Q: What does HSE06 give for a Si vacancy with added H near the interface of pseudomorphic Si0.5Ge0.5 on Si(001) (3.4 Å into the Si from interface 1) (remark: one site in one model; this method missed its lab check)?
A: The transition level above valence band of Si0.5Ge0.5 (0/-1) is 0.26 eV.

Task: estimate the r²SCAN result for interstitial O near the interface of SiO2 on Si0.5Ge0.5(001) strained to Si (0.8 Å into the Si0.5Ge0.5 from interface 2, bonded to 2 Si at charge 0, bonded to 2 Si at charge -2) (remark: one site in one model; one charge is only metastable; the defect moves or rebonds away from this site; not converged with the cell's size; its depth differs with its charge; the same calculation in HSE06 missed its lab check).
Answer: transition level above valence band of Si0.5Ge0.5 (0/-1) 2.64 eV and transition level above valence band of Si0.5Ge0.5 (0/-2) 1.57 eV

Q: What does r²SCAN give for the H interstitial near the interface between HfO2/SiO2 and Si0.5Ge0.5(001) strained to Si (1.3 Å into the amorphous SiO2 from interface 1, the upper (001) face of Si0.5Ge0.5 against SiO2, bonded to 1 Si at charge +1, bonded to 1 Si at charge -1) (remark: one site in one model; one charge is only metastable; its rebonding leaves an atom further out short of a bond; the same calculation in HSE06 missed its lab check)?
A: The transition level above valence band of Si0.5Ge0.5 (0/-1) is -0.31 eV.